{"formula": "KO", "sg": "Cmce", "case": "-0.75% uniaxial strain along [100]", "xc": "DFT-LDA", "me* [m_e]": 0.94}
{"formula": "C4H5BrClN3", "sg": "P-1, no. 2", "case": "external pressure of 1 GPa", "xc": "HISS", "remark": "doubtful", "me* [m_e]": 3.20}
{"formula": "Li2Ti7Nb6O30", "sg": "P3, no. 143", "case": "-4.5% strain along [1-100], no Poisson relaxation", "xc": "GGA-PBEsol", "remark": "doubtful", "me* [m_e]": 2.36}
{"formula": "SiC", "sg": "P3m1, no. 156", "case": "uniaxially strained by -1% along [1-100]", "observed": "unstrained SiC (phase not stated): electron mass 0.6 m_e", "xc": "mBJ", "me* [m_e]": 0.39}
{"formula": "Hf2SnS4Se2", "sg": "P3m1, no. 156", "case": "external pressure of 2 GPa", "xc": "rev-vdW-DF2", "me* [m_e]": 0.45}
{"formula": "H8P2ClF", "sg": "F-43m, no. 216", "xc": "GGA-PBEsol", "me* [m_e]": 0.74}
{"formula": "InAl2Sb3", "sg": "Imm2, no. 44", "case": "[010], [100] shear strain component = +0.75%", "xc": "mBJ", "remark": "doubtful", "me* [m_e]": 0.09}
{"formula": "GeSn2Zn3O6", "sg": "P4mm, no. 99", "case": "external pressure of 1 GPa", "xc": "r²SCAN+rVV10", "me* [m_e]": 0.63}
{"formula": "tetragonal CaWO4", "case": "+3% (100) biaxial strain", "xc": "GGA-PBEsol", "me* [m_e]": 2.99}
{"formula": "SiP2O6F2", "sg": "P-3, no. 147", "case": "-0.75% (0001) biaxial strain", "xc": "DFT-LDA", "me* [m_e]": 0.90}
{"formula": "Ga2TeSe", "sg": "P-6m2, no. 187", "xc": "SCAN+rVV10", "me* [m_e]": 0.15}
{"formula": "monoclinic ZrO2", "sg": "P21/c", "xc": "HSE", "remark": "doubtful", "me* [m_e]": 1.56}
{"formula": "LuCoGaO4", "sg": "Cm, no. 8", "case": "external pressure of 12 GPa", "xc": "r²SCAN", "me* [m_e]": 0.42}
{"formula": "RaCaScPO6", "sg": "F-43m, no. 216", "case": "cell parameters taken from RaCaScSbO6", "xc": "LAK", "remark": "doubtful", "me* [m_e]": 0.71}
{"formula": "HfSn4Se10", "sg": "P-3m1, no. 164", "case": "+1% (0001) biaxial strain", "xc": "r²SCAN+D3(BJ)", "me* [m_e]": 0.47}
{"formula": "WOBr4", "sg": "I4, no. 79", "case": "-1.5% (001) biaxial strain", "xc": "rev-vdW-DF2", "me* [m_e]": 0.80}
{"formula": "Na3Ba3Sb2Bi", "sg": "P-62m, no. 189", "xc": "BLYP", "me* [m_e]": 0.11}
{"formula": "RbCrS2", "sg": "C2/c, no. 15", "xc": "r²SCAN", "remark": "doubtful", "me* [m_e]": 1.96}
{"formula": "CSe2", "sg": "P42/mnm", "case": "at 6 GPa", "xc": "r²SCAN+D3(BJ)", "me* [m_e]": 0.53}
{"formula": "BaScGeF", "sg": "P4/nmm", "xc": "r²SCAN", "me* [m_e]": 2.39}
{"formula": "InAl4P4Sb", "sg": "R3m, no. 160", "case": "+2% (0001) biaxial strain", "xc": "GGA-PBEsol", "me* [m_e]": 0.36}
{"formula": "Ag2BiGaS4", "sg": "I-42m, no. 121", "xc": "MVS", "me* [m_e]": 0.65}
{"formula": "Mg2SnGe2O8", "sg": "C2/m", "xc": "mBJ", "me* [m_e]": 0.44}
{"formula": "Ge2SeTe", "sg": "Pmn2_1, no. 31", "case": "+2.4% (010) biaxial strain", "xc": "DFT-LDA", "me* [m_e]": 0.24}